Computed values

compound  symmetry  theory  remark  energy relative to the composition-weighted average of ZrMo3Te8 and ZrW3Te8 in their Pm forms [meV per atom]
ZrMoW2Te8  Pm, No. 6  optB88-vdW  doubtful: it includes the strain energy of another functional's geometry  1.910